First-principles data

- α-Al2O3 (R-3c), La on Al's site, neutral, La relaxed off the site, 1e20 defects/cm³, 300 K, relaxation-time approximation: PBEsol (partly with r2SCAN force constants) + T-matrix and Boltzmann transport (remark: the same calculation in r2SCAN missed its lab check; may not be converged in the phonon mesh) phonon frequency f_50 at 50% of the accumulated κ<sub>ph</sub> 5.0 THz, phonon MFP Λ at κ<sub>cum</sub>/κ<sub>L</sub> = 50% 31 nm
- α-cristobalite SiO2(101) with 4.9 single silanols per nm², surface O atom (bonded to Si, and to Hf of the adsorbate; 0.2 Å below the adsorbate-free surface's top heavy atom) beside the adsorbed product of the step O-Hf(C5H5)(NMe2)2* + H → O-Hf(C5H5)(NMe2)(NMeCH2)* + H2 (earlier: HfCp(NMe2)3 binds at O-H and loses NMe2 as HNMe2), coverage 0.61 per nm²: r2SCAN on r2SCAN+rVV10 geometries (remark: the product may have lower forms) net Bader charge of the oxygen atom in the ground state -1.48 e, Bader charge on core-ionised O, counting the hole's positive charge -0.84 e
- monoclinic HfO<sub>2</sub> (P2<sub>1</sub>/c, no. 14), point defect N<sub>O</sub>, O sublattice position coordinated by 3 Hf atoms, mean separation 2.08 Å, total spin magnetization 1 μB (charge state 0), 0 μB (charge state -1), metastable state of the -1 defect: HISS + one-dimensional multiphonon theory with HSE06 coupling (remark: one charge is never the lowest (negative U); the host also self-traps holes; other routes probably dominate; near or past the s-wave limit, so it only shows fast capture; such values missed their lab check badly, and real capture can be far faster) hole-capture cross section of the -1 charge state at 300 K, direct multiphonon process 2.9e-18 cm²
- the reaction CH2C(O)CH2O* + O* → CH2C(O)CHO* + OH* on Cu(111): optB88-vdW//rev-vdW-DF2 (remark: not checked against measurements) reaction energy relative to isolated adsorbed species, without coadsorbate interactions -0.19 eV